{"compound": "ZrTiV3Fe", "space_group": "R3m", "method": "DFT-r2SCAN", "formation enthalpy [eV/atom]": -0.05}
{"compound": "Zr4Se5S3", "space_group": "Pm", "method": "r2SCAN+rVV10", "formation enthalpy [eV/atom]": -1.68}
{"compound": "Li3TaS3Te", "space_group": "R3m, rhombohedral", "method": "MACE-MPA-0 (machine-learned potential)", "formation enthalpy [eV/atom]": -1.09}
{"compound": "Ge2Te2Se", "space_group": "Cmc21", "method": "SevenNet-l3i5 (machine-learned potential)", "remark": "doubtful: it relaxed to a cell whose proportions differ from the given one's by over 8%", "formation enthalpy [eV/atom]": -0.12}